crystal, space group, method, lowest optical phonon at the zone centre (negative if imaginary) [cm⁻¹]
SrLaPt2Sb2, P-3m1, r2SCAN, 38.90
Nb5Ti, C2/m, PBEsol, 108.3